Formula  Case  Method  Remark  Most negative segregation energy among the sites, from the most stable site in bulk Rh (negative = attractive) [eV]
boron at a Σ3 (112)[1$\bar{1}$0] symmetrical tilt grain boundary in face-centered cubic rhodium  solute coverage 1.41 atoms/nm²  PBEsol  the same calculation in r2SCAN missed its lab check  -1.25